{"formula": "Ag2ZnSeBr2", "sg": "Cmc21", "xc": "r2SCAN+rVV10", "electric field gradient V_zz at Se [×10²¹ V/m²]": -16.6, "quadrupole asymmetry parameter for selenium": 0.18, "electric field gradient V_zz at Br [×10²¹ V/m²]": 6.52, "quadrupole asymmetry parameter for bromine": 0.56, "magnitude of e²qQ/h at the Br site [MHz]": 48.6, "maximum bromine nuclear quadrupole resonance (NQR) frequency [MHz]": 25.6}
{"formula": "intermetallic La4CoAl", "sg": "P21/m", "xc": "r²SCAN", "avg. Bader vol. (La) [Å³]": 27.8, "avg. Bader vol. (Co) [Å³]": 24.4, "avg. Bader vol. (Al) [Å³]": 37.4}
{"formula": "intermetallic Ba5Au2", "sg": "C2/c", "xc": "r²SCAN", "maximum ρλ over the transport axes [×10⁻¹⁶ Ω m²]": 47.2, "spin polarization of the current [%]": 4}
{"formula": "cobalt monoboride", "sg": "Cmcm", "xc": "r²SCAN", "elastic stiffness constant C44 [GPa]": 227, "elastic stiffness constant C55 [GPa]": 171, "elastic stiffness constant C66 [GPa]": 169}
{"formula": "Tl2ZrBr5F", "sg": "I4mm", "xc": "r2SCAN+rVV10", "average partial charge on thallium by Bader partitioning [e]": 0.77, "average partial charge on zirconium by Bader partitioning [e]": 2.40, "average partial charge on bromine by Bader partitioning [e]": -0.64, "average partial charge on fluorine by Bader partitioning [e]": -0.72}
{"formula": "intermetallic La2Ni3Ir", "sg": "R-3m", "xc": "r²SCAN", "perceptual lightness L*": 76, "CIELAB a*": 4, "yellowness (b*)": -3, "CIELAB chroma C*": 5}
{"formula": "erbium platinum silicide (ErPt2Si2)", "sg": "I4/mmm", "xc": "r²SCAN", "reflectance at a wavelength of 450 nm [%]": 44, "reflectance at a wavelength of 550 nm [%]": 50, "reflectance at a wavelength of 633 nm [%]": 53, "reflectance at a wavelength of 650 nm [%]": 56}
{"formula": "KLiPuCl5", "sg": "C2/c", "xc": "r2SCAN+U", "ΔE_hull [meV atom⁻¹]": 42, "crystallographic density D_x [g/cm³]": 3.19}
{"formula": "Ag6TaVSe8", "sg": "P-4m2", "xc": "r2SCAN+rVV10", "compression modulus [GPa]": 24}
{"formula": "strontium palladium silicide (SrPd3Si2)", "sg": "P6/mmm", "xc": "r²SCAN", "magnitude of e²qQ/h at the Pd site [MHz]": 22.5, "maximum palladium nuclear quadrupole resonance (NQR) frequency [MHz]": 6.23, "electric field gradient V_zz at Si [×10²¹ V/m²]": -3.47, "quadrupole asymmetry parameter for silicon": 0.00}
{"formula": "hafnium zinc silicide (HfZn2Si)", "sg": "P4/mmm", "xc": "r²SCAN", "real part of the relative permittivity at 633 nm": 7.9, "Im(ε) at 633 nm": 20}
{"formula": "C12H18Cl3NO2Si2Ti", "sg": "P-1", "xc": "r2SCAN + spin-orbit coupling", "hole-band spin splitting [meV]": 0.00, "α (VB spin splitting) [eV Å]": 0.00, "spin splitting Δ_CB [meV]": 0.00, "k-linear conduction-band spin-splitting coefficient [eV Å]": 0.00}
{"formula": "Au2O(TeO3)2", "sg": "Pba2", "xc": "r2SCAN+rVV10", "first-neighbor distance r(Te–O) [Å]": 1.89, "first-neighbor distance r(Au–O) [Å]": 1.97}
{"formula": "Ba6Re2ON6", "sg": "R-3", "xc": "HSE06", "computed band-gap energy [eV]": 0.00}
{"formula": "intermetallic Ti4PdBi2", "sg": "I4/mcm", "xc": "r²SCAN", "volume [A^3/atom]": 20.5}
{"formula": "intermetallic MnRhIr4", "sg": "C2/m", "xc": "r²SCAN", "Mn 3d contribution to N(E_F) in states per eV per Mn atom": 0.50, "Rh 4d contribution to N(E_F) in states per eV per Rh atom": 0.68, "Ir 5d contribution to N(E_F) in states per eV per Ir atom": 0.93}